formula; space group; method; result
BaPbHf2O6; P4/mmm; PBEsol; atomic volume 14 Å3/atom
W2Mo; P-3m1; rSCAN; "D(E) averaged from about 0.2 eV below to about 0.2 eV above E_F 0.448 states/eV per atom; average electron speed at the Fermi level 8.393 10⁵ m/s"